First-principles data

PET-MAD-S 1.6 (machine-learned potential) run on Ag8Sn3 (space group C2/m) finished: K_0 = 73 GPa
r2SCAN+SOC run on LaCu2GaGe (space group I4mm), neutral antisite Ga on the La sublattice (GaLa), relative to the pure elements, supercell of 25 atoms (remark: doubtful: it includes the strain energy of another functional's geometry) finished: defect formation energy = 4.06 eV
r²SCAN run on ScCoC2 (space group P4/nmm), (100) surface, 11.6 Å film finished: work function = 3.90 eV
HSE06 run on rutile SnO2 (space group P42/mnm) finished: computed largest energy gap near the Fermi level = 2.861 eV, computed E_LUMO − E_HOMO = 2.861 eV [experimental value: band gap = 3.7 eV (rutile)]
mBEEF run on Ta2Mo (space group P4/nmm), W substituting for Mo (WMo), site fraction 1/8 finished: N(E) within ~0.4 eV of E_F = 0.932 states/eV per atom
HSEsol run on Hf3RhPd2Al3(10-10) surface (space group P-62m), t_film = 12.4 Å finished: work function = 3.99 eV
HSE06 run on Ga5AlN3P3 (space group Cm), neutral vacant P site (VP) (site 1 of 3), simulation box of 36 atoms finished: computed largest energy gap near the Fermi level = 0.364 eV, computed E_LUMO − E_HOMO = 0.000 eV
PBEsol run on ordered LaAl0.5Ga0.5O3 (space group P21/c) finished: K_0 = 182 GPa
BEEF-vdW run on Ca2Pd2In3, film with its surfaces parallel to the (110) planes, roughly 8 angstroms thick, using the ordered phase's crystallographic axes finished: work function = 3.41 eV
PET-OMAD-S (machine-learned potential) run on Nb2VRu6Zn3 (space group Immm) finished: K_0 = 226 GPa
MS1 run on Cu2ZnSnS4 (space group I-4), Bi substituting for Zn (BiZn), site fraction 1/4 (remark: doubtful: it includes the strain energy of another functional's geometry) finished: substitution energy E_sub = 2.83 eV
MS0 run on ordered Sr0.5Ca0.5ZrO3 (space group Pmn21) (remark: doubtful: it includes the strain energy of another functional's geometry) finished: energy of mixing ΔE_mix (reference states: SrZrO3 and CaZrO3, both in space group Pnma) = 7.381 meV/atom